{"compound": "MnF", "space_group": "R-3m, #166", "method": "HSE06", "magnetic moment [μB per atom]": 0.0}
{"compound": "Cs2ThF6", "space_group": "P-3, #147", "method": "HSE06", "volume per atom [Å3/atom]": 24}
{"compound": "AgF2", "space_group": "P4_12_12, #92", "method": "r2SCAN", "maximum altermagnetic spin splitting [eV]": 0.20, "average altermagnetic spin splitting [eV]": 0.063, "E(lowest non-altermagnetic order) − E(lowest altermagnetic order) [meV per magnetic atom]": 4.2}
{"compound": "SrCo2P2N", "space_group": "I4/mmm, #139", "method": "r2SCAN", "remark": "the magnetic order is undecided", "maximum on-site magnetic moment [μB]": 0.35, "saturation magnetization [T]": 0.08, "magnitude of the spin polarization at the Fermi level [%]": 44, "energy by which FM order is favored over the best competing order [meV per magnetic atom]": 3}
{"compound": "Cr2MnP", "space_group": "I-42m, #121", "method": "PBE", "mass density [g/cm3]": 6.96, "E_hull (compound itself excluded from the hull) [meV per atom]": 42, "atomization energy per atom [eV per atom]": 4.25, "DOS at the Fermi level [per eV per atom]": 1.01}
{"compound": "CoMnS2", "space_group": "Pmc2_1, #26", "method": "r²SCAN+rVV10", "energy by which FM order is favored over the best competing order [meV per magnetic atom]": -230}
{"compound": "TlCr2RuO8", "space_group": "C2/m, #12", "method": "r2SCAN", "magnetic moment [μB per atom]": 0.0}
{"compound": "KNa2Sb", "space_group": "Fm-3m", "method": "r²SCAN+rVV10", "formation energy per atom [eV per atom]": -0.6}
{"compound": "ε-FeO(OH)", "method": "a study of an altermagnet's splitting in HSE06 (with r²SCAN+U's k-mesh correction)", "remark": "from a coarse k-mesh", "HSE06 mean altermagnetic band splitting [eV]": 0.096}
{"compound": "CsLi2Cl3", "space_group": "P-4m2, #115", "method": "r²SCAN+rVV10", "mass density [g/cm3]": 2.84, "E_hull (compound itself excluded from the hull) [meV per atom]": 32, "atomization energy per atom [eV per atom]": 3.49}
{"compound": "NiMo2O7", "space_group": "R-3, #148", "method": "r²SCAN+U, quasi-harmonic to first order", "directionally averaged coefficient of linear thermal expansion αL at room temperature from r2SCAN+U [ppm/K]": 11.8, "mean Grüneisen coefficient at room temperature using Hubbard-corrected r2SCAN": 0.31, "lattice thermal expansion coefficient d(ln a)/dT at room temperature (r²SCAN+U) [ppm/K]": 18.6, "b-axis thermal expansion coefficient at room temperature (r2SCAN+U) [ppm/K]": 18.6, "axial thermal expansivity d(ln c)/dT at room temperature from r2SCAN+U [ppm/K]": -1.6}
{"compound": "LuZrCl7", "space_group": "P-1, #2", "method": "PBE", "magnetic moment [μB per atom]": 0.0}